Computed values

DFT-PBEsol predicts that Fe2PrLaGe6 (space group Pmn2_1) (m/n superlattice, m = 2, n = 2) has an average bond length from La to its 17 closest atoms of 3.269 Å.